{"compound": "SiO2 on Si(001) (model 2)", "system": "Si atom (bonded to 1 H at 1.48 Å, 1 O at 1.62 Å and 2 Si at 2.30 to 2.31 Å; bonded to the added H; 2.3 Å into the Si from the interface) at a regular Si-Si bond with added H (charge 0; spin moment 1 μB; 1.8 Å into the Si from the interface) in a stack", "method": "PBEsol ΔSCF on HSE06 geometries", "remark": "atoms' shifts narrowly missed their lab check; one small model of the interface; the mean of any spin-split line; atoms move off their sites; the passivant doesn't stay bonded at the defect; the named bond stays whole, and another breaks; the frozen core made Si's shifts 12% too large in test molecules", "Si 2p core-level shift (CLS) referenced to the same atom in the defect-free cell [eV]": -0.39}